Simulation summary

hexagonal Nb5N6(0001) on a cubic SrSe(100) substrate / r²SCAN+rVV10 (remark: this method failed a lab check: work of separation) / interfacial work of separation: 1.06 J/m^2